Calculated properties

monoclinic C22H12Cl2 in P21/c was studied in r²SCAN+rVV10, where its electron effective mass mn* (density of states) equals 5.8 mₑ, its effective conduction band density of states (300 K) equals 3.5e+20 cm⁻³, its ΔE to next CB equals 0.00 eV, its effective mass of holes equals 2.7 mₑ, its density-of-states mass md* for holes equals 5.2 mₑ and its hole effective density of states (Nv) at 300 K equals 3e+20 cm⁻³.
The 99Ru Mössbauer spectrum of TaRuPtCu in F-43m was studied in r2SCAN, where its Ru Mössbauer shift δ (w.r.t. Ru metal) equals -0.35 mm/s and its Ru quadrupole coupling constant equals 0.00 mm/s.